amorphous form of InGaZnO₄, O atom (bonded to 2 In, 1 Ga and 1 Zn; 3.60 Å from the defect) at an O vacancy holding one H (charge -1; as H on metal; the missing O was bonded to 1 In, 1 Ga and 1 Zn; nearest metals In at 1.8 Å, Zn at 1.9 Å, Ga at 2.1 Å, In at 2.7 Å and In at 3.5 Å); DFT-r2SCAN (remark: such values missed their lab check; a learned potential made the glass; it may ionize in a larger cell; metals trap two of the electrons, and in HSE06 such forms are almost never as stable as charge +1); ¹⁷O NMR quadrupolar coupling parameter C_Q 1.96 MHz; electric-field-gradient (EFG) asymmetry η 0.54